DFT results

- TcRb₂Cl₄F₂ (No. 12): r²SCAN+rVV10 calculated band gap 1.94 eV
- chromium zirconium titanium sulfide CrZrTi₂S₆ (No. 146): r2SCAN calculated band gap 0.00 eV
- C8H22Br2Si3 (C2/c): HSE06 calculated band gap 4.91 eV
- Hf-Ti-Zn compound HfTiZn₄ (No. 47): r2SCAN calculated band gap 0.00 eV
- K2BaHgBi2 (Pmc21): HSE06 calculated band gap 0.00 eV
- SrIn2S4 (Fddd): HSE06 calculated band gap 3.22 eV
- thallium scandium uranium selenide Tl₂Sc₂USe₆ (No. 12): HSE06 calculated band gap 1.74 eV
- Li3BaCrN3 (R-3): HSE06 calculated band gap 1.56 eV
- V-Mo-Rh compound VMoRh₆ (No. 123): r2SCAN calculated band gap 0.00 eV
- rubidium chromium hydride Rb₂CrH₅ (No. 123): HSE06 calculated band gap 3.89 eV
- francium mercury fluoride Fr₂HgF₄ (No. 139): HSE06 calculated band gap 3.69 eV
- Ni-Pt compound NiPt₃ (No. 139): HSE06 calculated band gap 0.00 eV
- InAlO3 (P63/mmc): HSE06 calculated band gap 4.06 eV
- cesium sodium zirconium chloride Cs₂NaZrCl₆ (No. 225): r²SCAN+rVV10 calculated band gap 0.42 eV
- niobium vanadium oxide Nb₉VO₂₅ (No. 82): HSE06 calculated band gap 3.51 eV
- Ca2BiPtO6 (P21/c): HSE06 calculated band gap 0.33 eV